Computed values

Q: What does PBEsol give for the (010) surface plane of Ca$_{6}$GaZn$_{5}$ (Cmmm) (thickness t = 22.9 Å)?
A: The density of states within about 0.2 eV of the Fermi level is 0.667 states/eV per atom.

Task: estimate the PBEsol result for Mg$_{3}$Rh$_{4}$W (I4/mmm).
Answer: density of states within about 0.2 eV of the Fermi level 0.313 states/eV per atom, shear modulus (Hill average) 84.28 GPa, Young's modulus (Hill average) 215.8 GPa, elastic constant C11 301.3 GPa, elastic constant C12 93.70 GPa and elastic constant C13 116.2 GPa

Task: estimate the r2SCAN result for the (101) surface plane of alpha″-Fe$_{8}$N (thickness t = 16.5 Å).
Answer: density of states within about 0.2 eV of the Fermi level 0.491 states/eV per atom, spin polarisation near the Fermi level -48.97 % and largest spin moment on one atom 3.099 μB

Task: estimate the r2SCAN result for the (010) surface plane of AsFe$_{5}$ (Cmmm) (thickness t = 5.9 Å).
Answer: density of states within about 0.2 eV of the Fermi level 0.741 states/eV per atom, spin polarisation near the Fermi level -35.96 % and largest spin moment on one atom 3.135 μB

Task: estimate the TM result for the (100) surface of Mg3Ge2 (P43212) (5.3 Å film) (remark: doubtful).
Answer: density of states within about 0.2 eV of the Fermi level 0.286 states/eV per atom

Q: What does vdW-DF-cx give for the (110) surface plane of AlLiMoOs (F$\bar{4}$3m) (thickness t = 4.3 Å)?
A: The density of states within about 0.2 eV of the Fermi level is 0.991 states/eV per atom.

Task: estimate the optPBE-vdW result for the (110) surface plane of AgMnZn (P4/nmm) (thickness t = 5.9 Å).
Answer: density of states within about 0.2 eV of the Fermi level 0.596 states/eV per atom

Q: What does HSE12 give for the (100) surface of Pd3Bi (Pmma) (7.0 Å film)?
A: The density of states within about 0.2 eV of the Fermi level is 0.349 states/eV per atom.

Task: estimate the HSE06 result for the (101) surface plane of Ag$_{4}$CuLa$_{5}$ (P4/mmm) (thickness t = 7.2 Å).
Answer: density of states within about 0.2 eV of the Fermi level 0.859 states/eV per atom

Task: estimate the r2SCAN result for the (11$\bar{2}$0) surface plane of Mo$_{2}$Ru$_{3}$W (P$\bar{6}$m2) (thickness t = 5.5 Å).
Answer: density of states within about 0.2 eV of the Fermi level 0.988 states/eV per atom

Task: estimate the HSE06 result for the (010) surface plane of CoPt$_{5}$ (Cmmm) (thickness t = 5.8 Å).
Answer: density of states within about 0.2 eV of the Fermi level 0.418 states/eV per atom and largest spin moment on one atom 2.578 μB

Q: What does vdW-DF2 give for the (001) surface plane of Al$_{2}$Cu$_{3}$Zn (Imma) (thickness t = 12.5 Å)?
A: The density of states within about 0.2 eV of the Fermi level is 0.275 states/eV per atom.

Task: estimate the HSE06 result for As$_{2}$GeNi$_{5}$ (Immm).
Answer: density of states within about 0.2 eV of the Fermi level 0.388 states/eV per atom

Q: What does PBEsol give for the (001) surface plane of Al$_{2}$GeMn (Cmcm) (thickness t = 3.9 Å)?
A: The density of states within about 0.2 eV of the Fermi level is 0.513 states/eV per atom, the spin polarisation near the Fermi level is -45.04 % and the largest spin moment on one atom is 0.462 μB.

Q: What does r2SCAN give for the (110) surface plane of Ru$_{5}$Sc$_{4}$W (P4/mmm) (thickness t = 6.6 Å) (remark: doubtful)?
A: The density of states within about 0.2 eV of the Fermi level is 0.873 states/eV per atom.

Q: What does r2SCAN give for Ir$_{5}$Ti (Cmmm)?
A: The density of states within about 0.2 eV of the Fermi level is 0.773 states/eV per atom.

Task: estimate the optPBE-vdW result for a (0001) film of Ni2AgIn2 (about 10 Å thick (on the ordered crystal's own axes), with Al for the outermost In).
Answer: density of states within about 0.2 eV of the Fermi level 0.589 states/eV per atom

Q: What does r2SCAN give for the (100) surface plane of Au$_{4}$Pd$_{3}$Y (Immm) (thickness t = 4.0 Å)?
A: The density of states within about 0.2 eV of the Fermi level is 0.392 states/eV per atom.

Task: estimate the TM result for the (10$\bar{1}$0) surface plane of Ni$_{2}$Si$_{6}$Ti (P$\bar{3}$m1) (thickness t = 6.4 Å).
Answer: density of states within about 0.2 eV of the Fermi level 0.555 states/eV per atom

Task: estimate the PBEsol result for the (100) surface plane of Ag$_{3}$CaIn (I4mm) (thickness t = 6.2 Å).
Answer: density of states within about 0.2 eV of the Fermi level 0.555 states/eV per atom

Task: estimate the r2SCAN+SOC result for the (0001) surface plane of Sn$_{2}$Ta (P6$_{4}$22) (thickness t = 9.8 Å).
Answer: density of states within about 0.2 eV of the Fermi level 0.812 states/eV per atom

Task: estimate the r2SCAN+D3(BJ)+SOC result for the (11-20) surface of Ca4Ag2ZnGa (R-3m) (12.8 Å film).
Answer: density of states within about 0.2 eV of the Fermi level 0.631 states/eV per atom

Q: What does SG4 give for the (010) surface plane of In$_{4}$La$_{3}$Mg$_{2}$ (C2/m) (thickness t = 5.0 Å)?
A: The density of states within about 0.2 eV of the Fermi level is 1.053 states/eV per atom.

Q: What does r2SCAN give for the (10$\bar{1}$0) surface plane of Fe$_{2}$Mg (P6$_{3}$/mmc) (thickness t = 8.3 Å)?
A: The density of states within about 0.2 eV of the Fermi level is 0.666 states/eV per atom, the spin polarisation near the Fermi level is -55.88 % and the largest spin moment on one atom is 2.998 μB.